Calculated properties

Calculations on VAu3Se4 (space group #215) with r²SCAN+rVV10 shifted to the HSE06 gap yield an α at 589 nm (direct transitions only) of 9.3 per μm and a photovoltaic efficiency limit of a 0.5 μm film from direct optical transitions of 21.8 %.
With r²SCAN, we obtain for AlInAu3 (space group #11) a bulk elastic modulus of 88 GPa.
Calculations on Cs4HTeCl (space group #107) with HSE yield a theoretical Eg of 2.75 eV.
With r²SCAN, we obtain for SrRhGa2 (space group Pnma) an unscreened Drude plasma energy of 1.96 eV, a minimum Drude plasma frequency over polarization directions of 1.49 eV, a lowest volume plasmon energy Ep of 13.42 eV, a plasmonic FOM (−Re ε/Im ε) at 633 nm of 0.10, a fraction of incident sunlight absorbed by an opaque specimen of 47 % and a luminous transmittance T_lum for a 10 nm thin film of 28 %.